Calculated properties

| compound | space group | system | method | remark | result |
|---|---|---|---|---|---|
| CdNa2STe | P3m1 | nitrogen dopant on a sulfur site (N(S)), 16.7% N substitution | DFT-r2SCAN | - | total spin magnetic moment of the cell 1 Bohr magnetons; largest local spin magnetic moment μ_spin 0.805 Bohr magnetons |
| Br6Ca2Mn | P-31m | neutral bromine monovacancy (V(Br)), calculated in a cell of 27 atoms | BEEF-vdW | - | total spin magnetic moment of the cell 14 Bohr magnetons; largest local spin magnetic moment μ_spin 4.448 Bohr magnetons |
| AuBr4Cl2CuRb2 | I4/mmm | tellurium dopant on a bromine site (Te(Br)), site fraction 1/12 | SOGGA | - | total spin magnetic moment of the cell 0.994 Bohr magnetons; largest local spin magnetic moment μ_spin 0.405 Bohr magnetons |
| BaLi2MnO8V2 | P-3 | neutral lithium self-interstitial (Li(i)), calculated in a cell of 42 atoms | r2SCAN+rVV10 | - | total spin magnetic moment of the cell 16 Bohr magnetons; largest local spin magnetic moment μ_spin 4.329 Bohr magnetons |
| tetragonal barium tungstate | - | germanium dopant on a tungsten site (Ge(W)), site fraction 1/4 | TASK | - | total spin magnetic moment of the cell 1.998 Bohr magnetons; largest local spin magnetic moment μ_spin 0.575 Bohr magnetons |
| BaCa2H14Ti2 | I4/mmm | neutral hydrogen monovacancy (V(H)) (2-fold site), calculated in a cell of 38 atoms | r2SCAN+rVV10 | - | total spin magnetic moment of the cell 1 Bohr magnetons; largest local spin magnetic moment μ_spin 0.468 Bohr magnetons |
| Ni5U | F-43m | palladium dopant on a nickel site (Pd(Ni)) (16-fold site), site fraction 1/20 | DFT-r2SCAN | doubtful: the cells may be in different spin or electronic states, so their differences needn't come from the stated change | total spin magnetic moment of the cell 0.148 Bohr magnetons |
| Bi2FeInO6 | R3 | neutral bismuth monovacancy (V(Bi)) (site 1 of 2), calculated in a cell of 30 atoms | PBEsol+SOC | - | total spin magnetic moment of the cell 11.96 Bohr magnetons; largest local spin magnetic moment μ_spin 3.830 Bohr magnetons; maximum absolute local orbital moment 0.019 Bohr magnetons |
| tungstenite (tungsten disulfide) | P6_3/mmc | cobalt dopant on a tungsten site (Co(W)), site fraction 1/8 | vdW-DF-cx | doubtful: the moment doesn't fit the electron count, so bands are partly filled on this k-mesh | total spin magnetic moment of the cell 2.047 Bohr magnetons; largest local spin magnetic moment μ_spin 1.279 Bohr magnetons |
| MgNiPt2 | P4/mmm | neutral nickel monovacancy (V(Ni)), calculated in a cell of 32 atoms | DFT-PBEsol | doubtful | total spin magnetic moment of the cell 5.303 Bohr magnetons |
| cubic zinc selenide | - | manganese dopant on a zinc site (Mn(Zn)), site fraction 1/16 | r2SCAN+rVV10 | - | total spin magnetic moment of the cell 5 Bohr magnetons; largest local spin magnetic moment μ_spin 4.393 Bohr magnetons |
| zinc-blende MgSe | F-43m | Rh substituting for Mg, 1 in 27 | PBEsol+SOC | - | total spin magnetic moment of the cell 2.992 Bohr magnetons; largest local spin magnetic moment μ_spin 1.620 Bohr magnetons; maximum absolute local orbital moment 0.238 Bohr magnetons |